Simulation summary

At the LDA level, LaScInN<sub>3</sub> (space group Imm2) (at the lattice parameters of YScInN<sub>3</sub>) shows a calculated smallest direct gap of 0.600 eV.
According to PBEsol, Pb4Zn2SeTe5 (space group P3m1) has a density of 8.014 g/cm³, a mean distance to the nearest neighbour of 2.971 Å, a lattice constant a of 4.315 Å, a lattice constant c of 21.54 Å and a mean distance from the Zn site to its 6 nearest neighbours of 2.885 Å.
According to PBEsol, NaLiCdO<sub>2</sub> (space group C2/m) has a calculated band gap of 1.1 eV.
At the BEEF-vdW level, BaCaSbF (space group P4/nmm) (at the lattice parameters of BaCaAsF) shows a lowest optical phonon at the zone centre (negative if imaginary) of 59.15 cm⁻¹.
According to AM05, Ag<sub>6</sub>N<sub>2</sub>O<sub>6</sub>SeS (space group R3) has a volume of 15 Å³ per atom.
At the HSEsol+SOC level, Hg<sub>2</sub>PtCu<sub>3</sub> (space group P-3m1) shows a volume of 15 Å³ per atom.
According to r²SCAN, Rb<sub>2</sub>NaRhI<sub>5</sub>Br (space group Cm) has a mean electronic relative permittivity of 3.641 and a long-wavelength refractive index (mean over directions) of 1.908.
At the r²SCAN level, Ba<sub>2</sub>HgO<sub>3</sub> (space group R-3m) shows a hole mass (harmonic mean over directions) of 1.888 m_e.